Simulation summary

Task: estimate the r2SCAN+rVV10//rev-vdW-DF2 result for CH$_2$CH$_2$I on Mo(110) with 2.9 preadsorbed (CH$_3$)$_3$CN per nm² (periodic surface cell of 1.75 square nanometres) (remark: the same calculation in rev-vdW-DF2 missed its lab check on clean surfaces; an adsorbed state may be short-lived).
Answer: E$_{form}$ (ref. CH$_4$(g), HI(g), H$_2$(g)) 0.86 eV